Computed values

| Crystal | Symmetry | System | Functional | Remark | Result |
|---|---|---|---|---|---|
| Ti5C2N3 | Immm | (001) biaxial strain, ε = +3% | GFN1-xTB (tight binding) | - | strain-induced change in total energy 23.26 meV per atom; avg. in-plane stress (+ = tension) 12.36 GPa |
| Ruddlesden–Popper Sr3V2O7 | I4/mmm | uniaxial [100] strain of +1.2% | PBEsol | doubtful | strain-induced change in total energy 1.314 meV per atom; uniaxial stress (tension positive) 2.823 GPa |
| L10 CoPt | - | (001) biaxial strain, ε = -1.5% | OFR2 | doubtful | strain-induced change in total energy 8.155 meV per atom |
| Ca2Ag7AuP4 | Pm | (001) plane strained biaxially by +2.4%, remaining dimensions unchanged | SevenNet-l3i5 (machine-learned potential) | - | strain-induced change in total energy 10.60 meV per atom; avg. in-plane stress (+ = tension) 3.464 GPa |